Calculated properties

With GGA-PBEsol, we obtain for YSn2 (space group Fddd) a cell parameter a of 5.839 Å, a unit-cell parameter b of 5.835 Å, a cell length c of 19.46 Å, a ρ of 6.537 g/cc, a mean nearest-neighbour (NN) spacing of 2.985 Å and a Sn–neighbour distance averaged over the 3 closest atoms of 2.867 Å.
With vdW-DF-cx, we obtain for tetragonal iron trigallide (space group P42/mnm) a calculated largest energy gap near the Fermi level of 0.458 eV and a calculated HOMO-LUMO energy gap ΔEHL of 0.458 eV.
With r²SCAN, we obtain for trigonal strontium nitride hydride (space group P-3m1) a Hill-averaged shear modulus GH of 23.99 GPa, an E_VRH of 60.04 GPa, a stiffness matrix element C11 of 98.60 GPa, a stiffness matrix element C12 of 36.28 GPa, a stiffness matrix element C13 of 3.07 GPa and a stiffness matrix element C33 of 86.86 GPa.
Calculations on monoclinic Sc2CuAgO4 (scandium copper silver oxide) (space group C2/m) with GGA-PBEsol yield a V/N of 13.0 Å³ per atom.
Calculations on neutral H in an interstitial position in orthorhombic YZr3N4 (yttrium zirconium nitride) (space group Cmmm) (32 atoms per supercell) with r²SCAN yield a maximum change in position of a host atom of 0.155 Å.
Calculations on neutral F in an interstitial position in cubic zinc polonide (space group F-43m) (supercell size: 32 atoms, chemical potential limit: Zn-rich) with r²SCAN-L (remark: doubtful: it includes the strain energy of another functional's geometry) yield a formation enthalpy of -2.14 eV.
With TM, we obtain for neutral As on the Ga site (next to 2 As and 2 Sb) in orthorhombic Ga6PAs3Sb2 (space group C222) (24-atom supercell, referenced to the pure elements) (remark: doubtful: it includes the strain energy of another functional's geometry) a formation enthalpy of 1.58 eV.
With MACE-MPA-0 (machine-learned potential), we obtain for tetragonal TiV4Pt5 intermetallic (space group P4/mmm) (remark: without LO-TO splitting) a highest optical phonon frequency at Γ of 268 cm-1.
With vdW-DF3-opt1, we obtain for a neutral Sc vacancy (14-fold site) in rhombohedral Sc4Zn3Al intermetallic (space group R-3m) (32-atom supercell, referenced to the pure elements) (remark: doubtful: it includes the strain energy of another functional's geometry) a formation enthalpy of 2.35 eV.
Calculations on a (110) slab of tetragonal Zr3Ti2Ag intermetallic (space group P4/mmm) (10.8-Å-thick slab) with HSE yield an average DOS within approximately ±0.2 eV of the Fermi level of 0.955 states/eV per atom.
Calculations on triclinic Pt14BiSi20 (platinum bismuth silicide) (space group P1) (dopants close together) with GGA-PBEsol (remark: doubtful: the cells may differ in a second way, such as a distortion that only some of them made, so their differences needn't come from the stated change) yield an E_int of the pair (< 0 for attraction) of -0.072 eV.
Calculations on the (110) surface of PdPt3Ge2 (space group Pmc21) (9.9 Å film) with optB88-vdW yield an average DOS within approximately ±0.2 eV of the Fermi level of 0.359 states/eV per atom.
With GGA-PBEsol, we obtain for Hg substituting for B (site 1 of 2) in InAl3B2As6 (space group P1) (1 in 4) a calculated HOMO-LUMO energy gap ΔEHL of 0.000 eV.
Calculations on a (11-20) slab of rhombohedral CoOsF6 (cobalt osmium fluoride) (space group R-3) (13.0-Å-thick slab) with HISS yield an electron affinity (EA) of 6.17 eV.
With GGA-PBEsol, we obtain for a sheet of HfTaS2TeSe an electron work function of 4.83 eV.
Calculations on the (10-10) surface of TaAu5 (space group P-62m) (8.5 Å film) with HSE yield a calculated Eg of 0.00 eV.